crystal, symmetry, method, NN Pt–Ga separation [Å], shortest Cd–Cd bond length [Å]
PtCd2Ga, P63/mmc, r2SCAN, 2.53, 2.88